Simulation summary

formula & space group & system & method & remark & E_surf [J m-2] & experimental value \\
\hline
(10-10)-oriented V3Se4 surface & P6_3/m & - & DFT-r2SCAN & - & 0.57 & - \\
tetragonal Fe2B & I4/mcm & (112) surface & DFT-r2SCAN & - & 2.63 & - \\
Cs2CaTe2 & Ibam & (010) surface & DFT-r2SCAN & - & 0.13 & - \\
CoBe3O & P-4m2 & (101) surface, no spin & DFT-PBEsol & perhaps lowered by a distortion & 2.35 & - \\
(1 0 0)-oriented Cs3AuSn4 surface & P-4m2 & - & DFT-r2SCAN & - & 0.16 & - \\
Co2B & I4/mcm & (112) surface & DFT-r2SCAN & - & 2.77 & - \\
CaCO3 (calcium carbonate) & P-1 & (0 0 1) surface & DFT-r2SCAN & - & 0.42 & CaCO3 (R-3c): surface energy = 0.23 J/m² (single crystal, solid-vapour) \\
(3 1 1)-oriented ZrNi4Ag surface & F-43m & treated as non-magnetic & DFT-r2SCAN & - & 2.34 & - \\
(0 0 1)-oriented Na3BP2O8 surface & C2/c & terminated at a different atomic plane & DFT-r2SCAN & may be polar & 0.99 & - \\
(2 1 0)-oriented MnIrBe2 surface & Fm-3m & - & DFT-r2SCAN & - & 2.50 & - \\
(1 2 1)-oriented orthorhombic calcium manganite surface & - & - & DFT-r2SCAN & - & 1.33 & - \\
Ti2VAl & Cmcm & (110) surface & DFT-r2SCAN & - & 2.07 & - \\
tetragonal Mn2B & I4/mcm & (103) surface & DFT-r2SCAN & - & 2.75 & - \\
(3 3 1)-oriented Mn2NbSn surface & Fm-3m & - & DFT-r2SCAN & - & 1.46 & - \\
(2 1 0)-oriented Mn2WGa surface & Fm-3m & - & DFT-r2SCAN & - & 2.06 & - \\
(20-25)-oriented NiAl2SiO6 surface & R3 & - & DFT-r2SCAN & may be polar & 1.77 & - \\